DFT results

fluorine-modified monoclinic HfO₂(1̄11) (formerly bare, O substituted by 2 F, 10.7 per nm²), recoil ejection of HfF5 from the surface, kick along the outward normal to the group HfF5 as a whole with ligands that it shared with its neighbours, which has 2 Hf-F and 3 F-Hf bonds to the surface and whose Hf lies 1.89 Å below the highest atom, 1.31 nm² cell at 0 K, one trajectory after a recoil of 8.789 eV, the departing fragment being the kicked atoms with any ligands that hung on them, less any that have broken away / r²SCAN molecular dynamics (remark: may be off, as the trajectory didn't conserve energy well) / rise of the departing fragment at 318 fs 3.51 Å / rise of the departing fragment at 383.99 fs 4.25 Å / rise of the departing fragment at 416.76 fs 4.52 Å